We ran harmonic transition-state theory on r2SCAN+rVV10//rev-vdW-DF2 on CH3N* → CH3* + N* on Ru(10-11) (remark: the same calculation in rev-vdW-DF2 missed its lab check on barriers) and found that its log10 of the forward rate constant in s⁻¹ (200 °C) is -3.6, its log10 of the forward rate constant in s⁻¹ (300 °C) is -0.5, its log10 of the forward rate constant in s⁻¹ (400 °C) is 1.6 and its log10 of the backward rate constant in s⁻¹ (300 °C, per site at unit coverages) is -5.4.

We ran harmonic transition-state theory on rev-vdW-DF2 on CH2CC(O)CHCCC* → CHCC(O)CHCCC* + H* on Ir(211) (remark: this method missed its lab check on barriers) and found that its log10 of the forward rate constant in s⁻¹ (200 °C) is 5.2, its log10 of the forward rate constant in s⁻¹ (300 °C) is 6.6, its log10 of the forward rate constant in s⁻¹ (400 °C) is 7.6 and its log10 of the backward rate constant in s⁻¹ (300 °C, per site at unit coverages) is 3.8.

We ran harmonic transition-state theory on RPBE//rev-vdW-DF2 on CH3N(C)CH2CHCH2* + O* -> CH3N(C)CH2CCH2* + OH* on Ni (111) and found that its log10 of the forward rate constant in s⁻¹ (200 °C, per site at unit coverages) is -0.5, its log10 of the forward rate constant in s⁻¹ (300 °C, per site at unit coverages) is 2.0, its log10 of the forward rate constant in s⁻¹ (400 °C, per site at unit coverages) is 3.7 and its log10 of the backward rate constant in s⁻¹ (300 °C, per site at unit coverages) is 4.7.

We ran harmonic transition-state theory on RPBE//rev-vdW-DF2 on the reaction CH3CHCH* → CH3CCH* + H* on Si-terminated hexagonal MoSi2(10-11) and found that its log10 of the forward rate constant in s⁻¹ (200 °C) is 4.8, its log10 of the forward rate constant in s⁻¹ (300 °C) is 6.1, its log10 of the forward rate constant in s⁻¹ (400 °C) is 7.1 and its log10 of the backward rate constant in s⁻¹ (300 °C, per site at unit coverages) is 4.8.

When C2H5* → C2H4* + H* on Cu(111) is calculated with harmonic transition-state theory on RPBE//rev-vdW-DF2, the log10 of the forward rate constant in s⁻¹ (200 °C) is 4.8, the log10 of the forward rate constant in s⁻¹ (300 °C) is 6.2, the log10 of the forward rate constant in s⁻¹ (400 °C) is 7.2 and the log10 of the backward rate constant in s⁻¹ (300 °C, per site at unit coverages) is 7.0.

When the decomposition of surface-bound Al(C2H5)(CH3) to surface-bound Al(C2H5) and CH3 on aluminum-terminated Al3Ti(110) is calculated with harmonic transition-state theory on rev-vdW-DF2 (remark: this method missed its lab check on barriers; no saddle, as the path falls straight to the products), the log10 of the forward rate constant in s⁻¹ (200 °C) is 11.6, the log10 of the forward rate constant in s⁻¹ (300 °C) is 11.7, the log10 of the forward rate constant in s⁻¹ (400 °C) is 11.8 and the log10 of the backward rate constant in s⁻¹ (300 °C, per site at unit coverages) is 11.6.

When the reaction Ti(N(CH3)2)2(NH)Cl* → Ti(N(CH3)2)2NCl* + H* on N/Ti-terminated TiN(100) is calculated with harmonic transition-state theory on r2SCAN+rVV10//rev-vdW-DF2 (remark: the same calculation in rev-vdW-DF2 missed its lab check on barriers), the log10 of the forward rate constant in s⁻¹ (200 °C) is -3.4, the log10 of the forward rate constant in s⁻¹ (300 °C) is -0.6, the log10 of the forward rate constant in s⁻¹ (400 °C) is 1.4 and the log10 of the backward rate constant in s⁻¹ (300 °C, per site at unit coverages) is 5.0.

When the reaction CH3N(C)CH2* → CH3NC* + CH2* on Mo(110) is calculated with harmonic transition-state theory on rev-vdW-DF2 (remark: this method missed its lab check on barriers), the log10 of the forward rate constant in s⁻¹ (200 °C) is 8.1, the log10 of the forward rate constant in s⁻¹ (300 °C) is 9.1, the log10 of the forward rate constant in s⁻¹ (400 °C) is 9.8 and the log10 of the backward rate constant in s⁻¹ (300 °C, per site at unit coverages) is -1.4.

When the decomposition of surface-bound CH2NH2 to surface-bound CH2 and NH2 on silicon-terminated Mo3Si(110) is calculated with harmonic transition-state theory on rev-vdW-DF2 (remark: this method missed its lab check on barriers), the log10 of the forward rate constant in s⁻¹ (200 °C) is 1.5, the log10 of the forward rate constant in s⁻¹ (300 °C) is 3.6, the log10 of the forward rate constant in s⁻¹ (400 °C) is 5.1 and the log10 of the backward rate constant in s⁻¹ (300 °C, per site at unit coverages) is 0.9.

We ran harmonic transition-state theory on r2SCAN+rVV10//rev-vdW-DF2 on CH3NH2* → CH2NH2* + H* on Co(0001) (remark: the same calculation in rev-vdW-DF2 missed its lab check on barriers) and found that its log10 of the forward rate constant in s⁻¹ (200 °C) is 3.1, its log10 of the forward rate constant in s⁻¹ (300 °C) is 4.8, its log10 of the forward rate constant in s⁻¹ (400 °C) is 5.9, its log10 of the backward rate constant in s⁻¹ (300 °C, per site at unit coverages) is 4.4 and its log10 of the reaction probability per collision from the gas (300 °C) is -2.2.

When the elementary step *SiH2OC(CH3)(CHC(CH3)(O)) → *acac + *SiH2 over RuSi(110) (CsCl-type, Ru/Si-terminated) (acac: acetylacetonate) is calculated with harmonic transition-state theory on RPBE//rev-vdW-DF2, the log10 of the forward rate constant in s⁻¹ (200 °C) is 3.2, the log10 of the forward rate constant in s⁻¹ (300 °C) is 5.1, the log10 of the forward rate constant in s⁻¹ (400 °C) is 6.4 and the log10 of the backward rate constant in s⁻¹ (300 °C, per site at unit coverages) is 7.2.

When the surface reaction cyclo[CH2CH2CH2CHCH](ads) → cyclo[CH2CH2CHCHCH](ads) + H(ads) on ScSi(010) with Sc/Si termination (cell with c < a < b) is calculated with harmonic transition-state theory on rev-vdW-DF2 (remark: this method missed its lab check on barriers; the program warned about an electronic state), the log10 of the forward rate constant in s⁻¹ (200 °C) is 7.3, the log10 of the forward rate constant in s⁻¹ (300 °C) is 8.3, the log10 of the forward rate constant in s⁻¹ (400 °C) is 9.0, the log10 of the backward rate constant in s⁻¹ (300 °C, per site at unit coverages) is 4.6 and the log10 of the reaction probability per collision from the gas (300 °C) is -1.4.

When the reaction HN(CH3)2* → CH3NHCH2* + H* on Al/Co-terminated CoAl(110) is calculated with harmonic transition-state theory on r2SCAN+rVV10//rev-vdW-DF2 (remark: the same calculation in rev-vdW-DF2 missed its lab check on barriers; the slab's lower magnetic state isn't used), the log10 of the forward rate constant in s⁻¹ (200 °C) is 7.6, the log10 of the forward rate constant in s⁻¹ (300 °C) is 8.5, the log10 of the forward rate constant in s⁻¹ (400 °C) is 9.2, the log10 of the backward rate constant in s⁻¹ (300 °C, per site at unit coverages) is 3.5 and the log10 of the reaction probability per collision from the gas (300 °C) is 0.0.

When the elementary step SiH2SiH2_ad → 2 SiH2_ad on Si-terminated Mo5Si3(110) is calculated with harmonic transition-state theory on rev-vdW-DF2 (remark: this method missed its lab check on barriers; the saddle has no imaginary mode on a rigid slab), the log10 of the forward rate constant in s⁻¹ (200 °C) is 10.2, the log10 of the forward rate constant in s⁻¹ (300 °C) is 10.6, the log10 of the forward rate constant in s⁻¹ (400 °C) is 10.9 and the log10 of the backward rate constant in s⁻¹ (300 °C, per site at unit coverages) is 9.2.

We ran harmonic transition-state theory on rev-vdW-DF2 on the dissociation of adsorbed COH into adsorbed CO and H on the Co/Si-terminated CoSi(100) surface (remark: this method missed its lab check on barriers; the saddle has no imaginary mode on a rigid slab; the saddle is mainly another motion than the bond's breaking) and found that its log10 of the forward rate constant in s⁻¹ (200 °C) is 11.4, its log10 of the forward rate constant in s⁻¹ (300 °C) is 11.6, its log10 of the forward rate constant in s⁻¹ (400 °C) is 11.8 and its log10 of the backward rate constant in s⁻¹ (300 °C, per site at unit coverages) is -4.9.

When the reaction C2* → 2 C* on Si-terminated C54-TiSi2(111) is calculated with harmonic transition-state theory on r2SCAN+rVV10//rev-vdW-DF2 (remark: the same calculation in rev-vdW-DF2 missed its lab check on barriers), the log10 of the forward rate constant in s⁻¹ (200 °C) is 2.0, the log10 of the forward rate constant in s⁻¹ (300 °C) is 3.9 and the log10 of the forward rate constant in s⁻¹ (400 °C) is 5.3.

We ran harmonic transition-state theory on r2SCAN+rVV10//rev-vdW-DF2 on the reaction Si2H6* + F* → SiH3SiH2* + HF* on Si-terminated PtSi(011) (axes b < a < c) (remark: the same calculation in rev-vdW-DF2 missed its lab check on barriers; only an estimate, as no saddle converged) and found that its log10 of the forward rate constant in s⁻¹ (200 °C, per site at unit coverages) is 1.4, its log10 of the forward rate constant in s⁻¹ (300 °C, per site at unit coverages) is 3.2, its log10 of the forward rate constant in s⁻¹ (400 °C, per site at unit coverages) is 4.5 and its log10 of the backward rate constant in s⁻¹ (300 °C, per site at unit coverages) is 10.9.

We ran harmonic transition-state theory on RPBE//rev-vdW-DF2 on the reaction RhCl* → Rh* + Cl* on Rh(211) and found that its log10 of the forward rate constant in s⁻¹ (200 °C) is 10.7, its log10 of the forward rate constant in s⁻¹ (300 °C) is 11.0, its log10 of the forward rate constant in s⁻¹ (400 °C) is 11.3 and its log10 of the backward rate constant in s⁻¹ (300 °C, per site at unit coverages) is 9.9.

We ran harmonic transition-state theory on rev-vdW-DF2 on the reaction AlH(CH3)2* → Al(CH3)2* + H* on Al-terminated θ-CuAl2(001) precovered with 15.7 Al per nm² (1.46 nm² cell) (remark: this method missed its lab check on clean surfaces' barriers; the surface itself rearranges) and found that its log10 of the forward rate constant in s⁻¹ (200 °C) is 9.7, its log10 of the forward rate constant in s⁻¹ (300 °C) is 10.3, its log10 of the forward rate constant in s⁻¹ (400 °C) is 10.7, its log10 of the backward rate constant in s⁻¹ (300 °C, per site at unit coverages) is 11.0 and its log10 of the reaction probability per collision from the gas (300 °C) is 0.0.

When Rh(CH2CHCH)(CO)2* decomposition to Rh(CO)2* + CH2CHCH* on an Si-terminated MnP-type RhSi(011) slab with axes labelled so that b < a < c is calculated with harmonic transition-state theory on optB88-vdW//rev-vdW-DF2 (remark: the same calculation in rev-vdW-DF2 missed its lab check on barriers), the log10 of the forward rate constant in s⁻¹ (200 °C) is 13.0, the log10 of the forward rate constant in s⁻¹ (300 °C) is 13.1, the log10 of the forward rate constant in s⁻¹ (400 °C) is 13.1 and the log10 of the backward rate constant in s⁻¹ (300 °C, per site at unit coverages) is 8.7.

When the elementary step Co(CH3NC(CH2)NCH3)_ad → Co_ad + CH3NC(CH2)NCH3_ad on silicon-terminated CoSi2(111) is calculated with harmonic transition-state theory on rev-vdW-DF2 (remark: this method missed its lab check on barriers; no saddle was found on the path), the log10 of the forward rate constant in s⁻¹ (200 °C) is 11.6, the log10 of the forward rate constant in s⁻¹ (300 °C) is 11.9, the log10 of the forward rate constant in s⁻¹ (400 °C) is 12.2 and the log10 of the backward rate constant in s⁻¹ (300 °C, per site at unit coverages) is 9.3.

We ran harmonic transition-state theory on RPBE//rev-vdW-DF2 on CH2CH* dissociation to CH2* and CH* on the mixed Ni/Si termination of NiSi(010) (b < a < c setting) (remark: the surface itself rearranges; the barrier may be too low, as DFT didn't follow the whole path) and found that its log10 of the forward rate constant in s⁻¹ (200 °C) is -1.2, its log10 of the forward rate constant in s⁻¹ (300 °C) is 1.3, its log10 of the forward rate constant in s⁻¹ (400 °C) is 3.1 and its log10 of the backward rate constant in s⁻¹ (300 °C, per site at unit coverages) is -1.6.

We ran harmonic transition-state theory on optB88-vdW//rev-vdW-DF2 on the reaction CH3OH* → CH2OH* + H* on Si-terminated NiSi2(111) (remark: the same calculation in rev-vdW-DF2 missed its lab check on barriers) and found that its log10 of the forward rate constant in s⁻¹ (200 °C) is -4.3, its log10 of the forward rate constant in s⁻¹ (300 °C) is -1.4, its log10 of the forward rate constant in s⁻¹ (400 °C) is 0.7, its log10 of the backward rate constant in s⁻¹ (300 °C, per site at unit coverages) is -3.6 and its log10 of the reaction probability per collision from the gas (300 °C) is -13.6.

We ran harmonic transition-state theory on rev-vdW-DF2 on the elementary step CH3N(CH3)CH2C(CH2)O* → CH3N(CH3)CHC(CH2)O* + H* on the Ni-terminated (100) surface of δ-Ni2Si (axes b < a < c) (remark: this method missed its lab check on barriers) and found that its log10 of the forward rate constant in s⁻¹ (200 °C) is 4.2, its log10 of the forward rate constant in s⁻¹ (300 °C) is 6.1, its log10 of the forward rate constant in s⁻¹ (400 °C) is 7.4 and its log10 of the backward rate constant in s⁻¹ (300 °C, per site at unit coverages) is 7.8.

We ran harmonic transition-state theory on rev-vdW-DF2 on the reaction CH3NH2* → CH2NH2* + H* on Al/Ni-terminated NiAl(110) (remark: this method missed its lab check on barriers) and found that its log10 of the forward rate constant in s⁻¹ (200 °C) is -1.2, its log10 of the forward rate constant in s⁻¹ (300 °C) is 1.1, its log10 of the forward rate constant in s⁻¹ (400 °C) is 2.8, its log10 of the backward rate constant in s⁻¹ (300 °C, per site at unit coverages) is 6.0 and its log10 of the reaction probability per collision from the gas (300 °C) is -6.6.

We ran harmonic transition-state theory on rev-vdW-DF2 on SiH3N(CH3)2* → N(CH3)2* + SiH3* on W(110) (remark: this method missed its lab check on barriers; it probably has a faster way to split) and found that its log10 of the forward rate constant in s⁻¹ (200 °C) is 9.0, its log10 of the forward rate constant in s⁻¹ (300 °C) is 9.9, its log10 of the forward rate constant in s⁻¹ (400 °C) is 10.4, its log10 of the backward rate constant in s⁻¹ (300 °C, per site at unit coverages) is 7.0 and its log10 of the reaction probability per collision from the gas (300 °C) is 0.0.

When the elementary step CH3CH* + * → CH3C* + H* on Al3Ta(110) with Al termination is calculated with harmonic transition-state theory on RPBE//rev-vdW-DF2, the log10 of the forward rate constant in s⁻¹ (200 °C) is 3.0, the log10 of the forward rate constant in s⁻¹ (300 °C) is 4.7, the log10 of the forward rate constant in s⁻¹ (400 °C) is 6.0 and the log10 of the backward rate constant in s⁻¹ (300 °C, per site at unit coverages) is 10.5.

When the reaction (Cp)* → cyclo[CCHCHCHCH]* + H* on N-terminated ε-TaN(10-11) is calculated with harmonic transition-state theory on RPBE//rev-vdW-DF2, the log10 of the forward rate constant in s⁻¹ (200 °C) is 5.7, the log10 of the forward rate constant in s⁻¹ (300 °C) is 7.1, the log10 of the forward rate constant in s⁻¹ (400 °C) is 8.0 and the log10 of the backward rate constant in s⁻¹ (300 °C, per site at unit coverages) is -0.6.

When the CH3N(CH)CH2* fragmentation step giving CH3NCH2* + CH* on a RhAl(110) slab with an Al/Rh mixed termination is calculated with harmonic transition-state theory on RPBE//rev-vdW-DF2, the log10 of the forward rate constant in s⁻¹ (200 °C) is -3.4, the log10 of the forward rate constant in s⁻¹ (300 °C) is -0.6, the log10 of the forward rate constant in s⁻¹ (400 °C) is 1.4 and the log10 of the backward rate constant in s⁻¹ (300 °C, per site at unit coverages) is 6.1.

We ran harmonic transition-state theory on RPBE//rev-vdW-DF2 on the reaction NbH2(Cp)* → NbH(Cp)* + H* on Si-terminated NbSi2(10-12) (remark: the surface itself rearranges) and found that its log10 of the forward rate constant in s⁻¹ (200 °C) is 12.7, its log10 of the forward rate constant in s⁻¹ (300 °C) is 12.8 and its log10 of the forward rate constant in s⁻¹ (400 °C) is 12.8.

When the elementary step SiH3Br* → SiH2Br* + H* on the Si-terminated (210) surface of TiSi (cell with b < c < a) is calculated with harmonic transition-state theory on RPBE//rev-vdW-DF2 (remark: it probably has a faster way to split), the log10 of the forward rate constant in s⁻¹ (200 °C) is 11.9, the log10 of the forward rate constant in s⁻¹ (300 °C) is 12.1, the log10 of the forward rate constant in s⁻¹ (400 °C) is 12.3, the log10 of the backward rate constant in s⁻¹ (300 °C, per site at unit coverages) is 12.0 and the log10 of the reaction probability per collision from the gas (300 °C) is -0.1.